Within r2SCAN meta-GGA, RuPd7Pt4 [P-3m1] is found to have a resistivity times mean free path along worst axis of 13.2 ×10⁻¹⁶ Ω m² and a spin polarisation of current of -1 %.
Within r2SCAN meta-GGA, Mn2CrSe4 [P-1] is found to have an elastic constant (C45) of -5.4 GPa, an elastic constant (C46) of 6.4 GPa and an elastic constant (C56) of 2.5 GPa.
Within r²SCAN+rVV10 shifted to the HSE06 gap, KNa2PuCl6 [R3] is found to have an onset of direct absorption at 1 per μm of 6.23 eV, a calculated onset above band gap of 2.46 eV, an onset of direct absorption at 10 per μm of 6.31 eV, a direct absorption at 589 nm of 0.00 per μm and an efficiency of an ideal solar cell 0.5 μm thick by direct absorption of 0.0 %.
Within r²SCAN+U+rVV10, Cs2PbFeBr6 [Immm] is found to have an energy above hull of 30 meV/atom, a density of 4.83 g/cm³ and a formation energy with spin-orbit coupling of -1.380 eV/atom.
Within r2SCAN meta-GGA, SrIrAl5 [P4/mmm] is found to have a reflectance (450 nm) of 53 %, a reflectance (550 nm) of 57 %, a reflectance (633 nm) of 58 % and a reflectance (650 nm) of 57 %.
Sc6Si2PSe3 [C2/m] was studied in r2SCAN meta-GGA, where its mean Bader basin volume (Sc) equals 11.3 Å³, its mean Bader basin volume (Si) equals 29.7 Å³, its mean Bader basin volume (P) equals 28.1 Å³ and its mean Bader basin volume (Se) equals 29.6 Å³.
Within r²SCAN+U+rVV10, LiTl2TiCl6 [C2/m] is found to have a distance to the next valence band of its spin of 1.55 eV.
Sr8Mg [I4/mmm] was studied in r2SCAN meta-GGA, where its states at the Fermi level per eV per atom of its element (Sr 4d) equals 0.90.
Within r²SCAN shifted to the HSE06 gap, calcium orthostannate (Ca2SnO4) [Pbam] is found to have a refractive index at long wavelengths of 1.87, an electronic permittivity of 3.48, a refractive index at 589 nm of 1.90, a birefringence at long wavelengths of 0.034, a birefringence at 589 nm of 0.035 and a Abbe number of 41.
Within r2SCAN meta-GGA, BaSrZnGa [F-43m] is found to have a states at the Fermi level per eV per atom of its element (Ba 5d) of 0.72, a states at the Fermi level per eV per atom of its element (Sr 4d) of 0.53, a states at the Fermi level per eV per atom of its element (Zn 3d) of 0.008, a states at the Fermi level per eV per atom of its element (Ga 4s) of 0.034 and a states at the Fermi level per eV per atom of its element (Ga 4p) of 1.80.
Cu2NiF8 [P21/c] was studied in r²SCAN+U, where its net magnetic moment equals 0.18 μB per atom.
SrScIn4O8 [R3m] was studied in r2SCAN meta-GGA, where its formation energy equals -2.25 eV per atom.
Within r2SCAN meta-GGA, Sr2RuGa3 [P63/mmc] is found to have a nearest neighbours (Ga–Ga) of 2.63 Å, a nearest neighbours (Ru–Ga) of 2.66 Å and a nearest neighbours (Sr–Ga) of 3.21 Å.
Within HSE06 hybrid DFT, PbHfGeO5 [C2/c] is found to have a calculated band gap of 4.32 eV.
Within r2SCAN meta-GGA, BaAu2In5 [C2/m] is found to have a states at the Fermi level of 0.34 per eV per atom.
Cd2SnGeP4 [I-4] was studied in HSE06 hybrid DFT, where its calculated band gap equals 1.40 eV.